LaPd₄Zn (#65), (100) biaxial strain, ε = -1.5%
functional: PET-OMat-S (machine-learned potential)
frequency of the lowest Γ-point optical mode (negative values denote imaginary frequencies): 53.98 1/cm

BeZnGe₂As₄ (#82)
functional: DFT (r2SCAN)
frequency of the lowest Γ-point optical mode (negative values denote imaginary frequencies): 90.53 1/cm

NiAs-type niobium monosulfide, (101̄0) biaxial strain, ε = +3%
functional: hybrid DFT (HSE06)
frequency of the lowest Γ-point optical mode (negative values denote imaginary frequencies): 122.7 1/cm

In₂PdNi (#123), +6.75% shear deformation between [001] and [100]
functional: HSEsol
frequency of the lowest Γ-point optical mode (negative values denote imaginary frequencies): 54.87 1/cm

Mn₂GaSi (#123), at the lattice parameters of Mn₂AlSi
functional: DFT-PBEsol
frequency of the lowest Γ-point optical mode (negative values denote imaginary frequencies): 189.4 1/cm

Cd₅SeTe₄ (#160), (0001) biaxial strain, ε = -3%
functional: hybrid DFT (HSE06)
frequency of the lowest Γ-point optical mode (negative values denote imaginary frequencies): 21.32 1/cm

Ba₂CaCdC₄O₁₂ (#6)
functional: SevenNet-l3i5+D3(BJ) (machine-learned potential)
frequency of the lowest Γ-point optical mode (negative values denote imaginary frequencies): 53.69 1/cm

Al₂GeTe (#122)
functional: DFT (LDA)
frequency of the lowest Γ-point optical mode (negative values denote imaginary frequencies): 66.68 1/cm